formula  symmetry  system  functional  result
rocksalt ZrC  Fm-3m  Ga_{Zr}, 1 in 16  DFT (r2SCAN)  mean density of states in a window of roughly ±0.4 eV centred on E_F 0.218 states/eV per atom
V5BGe3  P63/mcm  Al substituting for B, 1 in 4  DFT (r2SCAN)  mean density of states in a window of roughly ±0.4 eV centred on E_F 0.691 states/eV per atom
iron aluminum boride Fe4Al3B2  P4/mmm  Si_{Al} (next to 2 Al, 4 B and 8 Fe), 1 in 12  hybrid DFT (HSE06)  mean density of states in a window of roughly ±0.4 eV centred on E_F 0.145 states/eV per atom
V5S8  C2/m  Nb substituting for V (site 3 of 3), 1 in 10  DFT (r2SCAN)  mean density of states in a window of roughly ±0.4 eV centred on E_F 0.418 states/eV per atom; spin polarization ratio near the Fermi energy 32.26 %; total spin magnetic moment of the cell 14.76 μB; maximum spin magnetic moment on a single atom 1.636 μB
Ni10As2Te3Se  Amm2  -  rev-vdW-DF2  mean density of states in a window of roughly ±0.4 eV centred on E_F 0.772 states/eV per atom; mixing enthalpy with respect to I4/mmm Ni5AsTe2 and I4/mmm Ni5AsSe2 0.350 meV atom⁻¹
Nb2Pd intermetallic  Fmmm  W_{Nb}, 1 in 18  DFT (LDA)  mean density of states in a window of roughly ±0.4 eV centred on E_F 0.729 states/eV per atom
VIr6Rh intermetallic  P4/mmm  W_{V}, 1 in 4  hybrid DFT (HSE06)  mean density of states in a window of roughly ±0.4 eV centred on E_F 0.675 states/eV per atom
calcium titanium oxide Ca4Ti4O11  Pm  neutral V_{Ti} (5-fold site), 38-atom cell  DFT-PBEsol  mean density of states in a window of roughly ±0.4 eV centred on E_F 0.000 states/eV per atom; total spin magnetic moment of the cell 0.000 μB; maximum spin magnetic moment on a single atom 0.000 μB